Simulation summary

[r2SCAN+rVV10] layered hexagonal (held flat) AlN with Mg on 6.25% of the cation sites and W on 2.08% of the cation sites, stress-free, one quasi-random Al44Mg3WN48 cell: effective coordination number of Al = 4.7, mean bond length of aluminum atoms = 1.947 Å, effective coordination number of Mg = 4.8, mean bond length of magnesium atoms = 2.063 Å, effective coordination number of W = 4.7, mean bond length of tungsten atoms = 1.934 Å
[hybrid DFT (HSE06)] LiNbO3-type LiTaO3, Li-site Fe (Fe_Li) (remark: a further charge may be stable; this method missed its lab check): q_max (stable charge states) = 4 e, lowest stable charge state = 0.00 e